Zr2NbMoS8 [Imm2], neutral sulfur vacancy (V_{S}) (site 1 of 4), 24-atom cell by r2SCAN+rVV10 → density of states within about 0.4 eV of the Fermi level 0.439 states/eV per atom
Ru3Al2Si [P2/m] by r2SCAN → density of states within about 0.4 eV of the Fermi level 0.532 states/eV per atom
Zr3Ti2TaN6 [C2/m], phosphorus replacing nitrogen (P_{N}) (site 2 of 2), 1 in 18 by r2SCAN+SOC → density of states within about 0.4 eV of the Fermi level 0.393 states/eV per atom
nickel trialuminide [Pnma], silver replacing nickel (Ag_{Ni}), 1 in 8 by r2SCAN → density of states within about 0.4 eV of the Fermi level 0.262 states/eV per atom